MgMn2C (P63/mmc); DFT-r2SCAN; real dielectric function ε$_{1}$(633 nm) -0.52; dielectric loss factor ε″ at 633 nm wavelength 18